Computed values

We ran GGA-PBE on TiO<sub>2</sub> (titanium dioxide) in P6<sub>2</sub>22 and found that its relative total energy (P3121 phase taken as zero) is 0.00 meV atom⁻¹.
When CdSiP<sub>2</sub> (cadmium silicon phosphide) in P3m1 is calculated with DFT-LDA, the ΔH<sub>f</sub> is 0.01 eV per atom. Experiment gives CdSiP2 (I-42d) a formation enthalpy of -108.8 kJ/mol.